Simulation summary

Calculations on the band of the antisymmetric Ti-Cl stretch of Cl bonded to Ti (mixed with the bend of OH bonded to Hf and Ti; Hf-O stretch of OH bonded to Hf and Ti; the higher in wavenumber of 2 such; one mode per cell) at the reacting site after the step Hf-O-H* + TiCl4 → Hf-O-TiCl3* + HCl (earlier: HfCl4 binds at O-H and loses Cl as HCl, then H2O replaces the grafted group's Cl with OH, releasing HCl (three times)) on (101) surface of α-cristobalite SiO2 with 4.9 Q³ silanols/nm² (1.6 nm² cell) with DFT-PBEsol (remark: such values missed their lab check in r2SCAN+rVV10; the product may have lower forms) yield an ω_harm of 490 1/cm.